Simulation summary

At the GGA-PBEsol level, InBiO4 in Cmcm (remark: without LO-TO splitting) shows a highest phonon wavenumber at q = 0 (without LO–TO splitting) of 650 cm⁻¹.
At the r²SCAN level, SrCdSn2O6 in R3 shows a Γ-point frequency of the computational cell's topmost phonon branch of 633.5 cm⁻¹ and a mixing energy relative to CdSnO₃ and SrSnO₃ in the R3̄ structure of -1.009 meV/atom.